Calculated properties

With PET-OMat-S (machine-learned potential), we obtain for monoclinic WO3 [P21/c, no. 14] (biaxial ε∥ = +3%, (001) plane) (remark: doubtful) an elastic strain energy of 26.47 meV/atom and an average in-plane normal stress (+ tensile, − compressive) of 8.005 GPa.
With PET-OMat-S+D3(BJ) (machine-learned potential), we obtain for Al3NO3 [R-3m, no. 166] (uniaxial strain ε = +1% along [0001]) an elastic strain energy of 1.260 meV/atom and a longitudinal stress in uniaxial tension (+) or compression (−) of 4.378 GPa.
With PBE, we obtain for InHF2 [P4/mmm, no. 123] (biaxial ε∥ = +3%, (001) plane) an elastic strain energy of 18.85 meV/atom and an average in-plane normal stress (+ tensile, − compressive) of 5.673 GPa.
With PET-OMAD-S (machine-learned potential), we obtain for GaInO3 [R32, no. 155] (biaxial ε∥ = -1.5%, (11-20) plane) an elastic strain energy of 4.346 meV/atom and an average in-plane normal stress (+ tensile, − compressive) of -4.331 GPa.
Calculations on In2PAs [P-4m2] (+1% biaxial strain in the (001) plane) with PET-OMAD-S (machine-learned potential) yield an elastic strain energy of 1.226 meV/atom and an average in-plane normal stress (+ tensile, − compressive) of 0.728 GPa.
Calculations on TaAs [I41md, no. 109] (biaxial ε∥ = +0.8%, (001) plane) with PBEsol yield an elastic strain energy of 1.919 meV/atom and an average in-plane normal stress (+ tensile, − compressive) of 2.538 GPa.
With SevenNet-0+D3(BJ) (machine-learned potential), we obtain for Y2OTe2 [P-6m2, no. 187] (uniaxial strain ε = +1% along [0001]) an elastic strain energy of 1.064 meV/atom and a longitudinal stress in uniaxial tension (+) or compression (−) of 1.269 GPa.
With PET-OMat-S (machine-learned potential), we obtain for NiPdPtFe [Pmmm, no. 47] (biaxial ε∥ = +1.2%, (010) plane) an elastic strain energy of 2.604 meV/atom and an average in-plane normal stress (+ tensile, − compressive) of 2.507 GPa.
With PBEsol, we obtain for Ga3PSb2 [Imm2] (-2.4% biaxial strain in the (010) plane) an elastic strain energy of 12.57 meV/atom and an average in-plane normal stress (+ tensile, − compressive) of -3.270 GPa.
With PET-MAD-S 1.6 (machine-learned potential), we obtain for Si6CGe5 [P3m1] (-3% biaxial strain in the (0001) plane) an elastic strain energy of 22.96 meV/atom and an average in-plane normal stress (+ tensile, − compressive) of -6.526 GPa.
With rVV10, we obtain for Sn4Ge4Te9S3 [P1, no. 1] (uniaxial strain ε = -3% along [100]) an elastic strain energy of 3.601 meV/atom and a longitudinal stress in uniaxial tension (+) or compression (−) of -1.197 GPa.
Calculations on Ni6GeSi [P4/mmm, no. 123] (under uniaxial strain of +2% in the [001] direction, other dimensions fixed) with PET-OMat-S (machine-learned potential) yield an elastic strain energy of 3.962 meV/atom and a longitudinal stress in uniaxial tension (+) or compression (−) of 5.596 GPa.